{"formula": "pristine (010) facet of Pnma NiSi (smallest lattice constant b)", "case": "surface Ni atom (bonded to 5 Si, and to 2 C of the adsorbate; 0.2 Å above the adsorbate-free surface's top heavy atom) beside reacted MgCp2 (split into C5H5Mg (on Ni) and C5H5 (on Ni and Si)), adsorbate coverage of 0.89 per nm²", "xc": "PBEsol ΔSCF on r2SCAN+rVV10 geometries", "remark": "its lab check passed, but had no case like this; the thin slab distorts; the surface is metastable, as it has a lower form; its calibration, in a metal, may not carry over; other products may be lower", "EB(Ni 2p3/2) (EF = 0, calibrated to one experimental line) [eV]": 852.82}
{"formula": "clean (110) surface of NiAl", "case": "surface Ni atom (bonded to 6 Al and 3 Ni, and to N of the adsorbate; level with the adsorbate-free surface's top heavy atom) beside reacted N2O (split into N2 (on Ni) and O (on Al and Ni)), adsorbate coverage of 1.08 per nm²", "xc": "r2SCAN ΔSCF on r2SCAN+rVV10 geometries", "remark": "its lab check passed, but had no case like this; other products may be lower", "EB(Ni 2p3/2) (EF = 0, calibrated to one experimental line) [eV]": 852.99, "Ni 2p3/2 CLS relative to the substrate component [eV]": 0.12, "initial-state term of ΔEB(Ni 2p3/2) relative to the substrate line [eV]": 0.21, "final-state (screening) contribution to the Ni 2p3/2 binding energy shift from the substrate line [eV]": -0.09}